Formula; Symmetry; System; Theory; Remark; Result
MoCrC; P3m1; neutral Cr self-interstitial, 27 atoms/cell; HSEsol; -; density of states within about 0.4 eV of the Fermi level 0.520 states/eV per atom
Hg2As3Br; C2/c; substitutional Zn on the Hg site, 1 out of 12; HSE06; -; "calculated widest gap near the Fermi level 1.471 eV; calculated gap between filled and empty levels 1.471 eV"
Cu3NiTe4; P-43m; substitutional Br on the Te site, 1 out of 16; SG4; -; density of states within about 0.4 eV of the Fermi level 0.625 states/eV per atom
ZrNb2Mo2; -; thin (001)-oriented layer, roughly 9 angstroms thick, using the ordered phase's crystallographic axes, outermost molybdenum atoms replaced by chromium; PBEsol; -; net moment 0.33 μB per atom
SrAuZn2Ga; I4mm; neutral Zn vacancy, 25 atoms/cell; r2SCAN; -; density of states within about 0.4 eV of the Fermi level 0.450 states/eV per atom
Sn2GeTe4; C2/m; -; optPBE-vdW; -; energy of formation -0.14 eV per atom
Sb2Se2Te; R-3m; substitutional Pt on the Sb site, 1 out of 26; MACE-MPA-0+D3(BJ) (machine-learned potential); -; substitution energy 0.24 eV
In7N6As; P1; neutral N vacancy (site 3 of 6), 28 atoms/cell; r²SCAN+D4; -; density of states within about 0.4 eV of the Fermi level 0.141 states/eV per atom
Fr3LuF6; I4/m; neutral Fr vacancy (6-fold site), 30 atoms/cell; RS-DDH; -; net spin moment of the cell 1 μB
K3Au3As2; R-3m; Pb substituting for Au, 1 in 12; HSE06; doubtful: it includes the strain energy of another functional's geometry; substitution energy 2.15 eV
CaPtAl4; Cmcm; (110) surface, 4.0-Å-thick slab; PBEsol; -; work function 3.81 eV
YPtAg2; I4/mmm; -; PBEsol; -; density of states within about 0.4 eV of the Fermi level 0.294 states/eV per atom
CrMn2Al; P4/mmm; -; PET-OMat-S (machine-learned potential); -; volume 11.7 Å³ per atom
GaSBr; Pmn21; substitutional Pb on the Ga site, 1 out of 8; M05-2X; doubtful; calculated widest gap near the Fermi level 3.125 eV
MnN; I4/m; (110) surface, 15.8-Å-thick slab; r2SCAN; -; density of states within about 0.2 eV of the Fermi level 0.681 states/eV per atom
RbTiSe2; C2/c; -; PBEsol; -; volume 31.4 Å³ per atom
CoCu6Al; R-3m; substitutional Au on the Co site, 1 out of 4; r2SCAN; -; "density of states within about 0.4 eV of the Fermi level 0.332 states/eV per atom; spin polarisation near the Fermi level -12.02 %; net spin moment of the cell 5.581 μB; largest spin moment on one atom 1.879 μB"
TaMoRu3Pt3; P-6m2; -; HSE06; -; density of states within about 0.4 eV of the Fermi level 0.452 states/eV per atom
monoclinic BaIrO3; C2/m; substitutional In on the Ir site (site 3 of 4), 1 out of 6; r2SCAN; -; "density of states within about 0.4 eV of the Fermi level 0.368 states/eV per atom; spin polarisation near the Fermi level -25.78 %; net spin moment of the cell 3.914 μB; largest spin moment on one atom 0.750 μB"
Pb3SnS4; P21/m; neutral Pb vacancy (site 3 of 3), 32-atom cell, from the pure elements; mBEEF; doubtful: it includes the strain energy of another functional's geometry; defect formation energy 1.02 eV
YScAsSe; R3m; -; r2SCAN; -; "lattice constant a 3.916 Å; lattice constant c 20.49 Å"
SnB2O3F2; P31m; -; optB88-vdW; -; mean electron mass 1.13 electron masses
LiGaSe2; I-42d; -; WC; doubtful: it includes the strain energy of another functional's geometry; energy of formation -0.92 eV per atom
RuPdNi2B2; Fmm2; -; BEEF-vdW; -; calculated band gap 0.00 eV